First-principles data

InPd6V (space group P4/mmm), at a pressure of 10 GPa | WC | net spin moment 0.05 Bohr magnetons per atom
VScBa2O6 (space group Fm-3m) | PBE+U | net spin moment 0.00 Bohr magnetons per atom
CuIrBr6 (space group C2/m) | optPBE-vdW | net spin moment 0.06 Bohr magnetons per atom
C6H12CuN2O8 (space group P-1) | r²SCAN+D3(BJ) | net spin moment 0.03 Bohr magnetons per atom